Computed values

Within HSE06 on r2SCAN geometries, an In atom (neighbours O at 2.08, 2.28, 2.31, 2.38 and 2.47 Å; nearest metal Zn at 2.92 Å; 2.24 Å from the defect) with the most spin in its sphere at an O vacancy holding two H (charge +1; as one H on metal and a hydroxyl; the missing O was bonded to 1 In and 2 Ga; nearest metals Ga at 2.0 Å, Ga at 2.2 Å, In at 2.3 Å, Zn at 2.9 Å and Zn at 3.0 Å) in InGaZnO₄ with an amorphous structure (remark: a learned potential made the glass; it may ionize in a larger cell; this form is never the stable one in HSE06) is found to have a net s spin on the atom (in its PAW sphere) of 0.230 electrons, a net p spin on the atom (in its PAW sphere) of 0.061 electrons and a net d spin on the atom (in its PAW sphere) of 0.002 electrons.